Computed values

Ga₂In₄PNAs₄ (C222) was studied in revTPSS (remark: doubtful: it includes the strain energy of another functional's geometry), where its mixing energy relative to In₂GaPAs₂ and In₂GaNAs₂ in the I4̄m2 structure equals -4.670 meV atom⁻¹.